{"compound": "Cs3InSb2", "space_group": "Ibam", "method": "r2SCAN+rVV10", "average Bader charge of Cs [e]": 0.69, "average Bader charge of In [e]": 0.39, "average Bader charge of Sb [e]": -1.23}